Simulation summary

## tetragonal Pt2Si (platinum silicide) in No. 139
PBEsol on rescaled r²SCAN geometries results
remark: not checked against measurements
bulk ballistic G/A along [010] (T = 300 K): 0.500 ×10¹⁵ S/m²